{"formula": "gold (Au)", "case": "(111)-oriented slab, ~12 Å thick, outermost Au replaced by Ag", "xc": "LDA+SOC", "remark": "doubtful", "D(E) averaged from about 0.2 eV below to about 0.2 eV above E_F [states/eV per atom]": 0.299}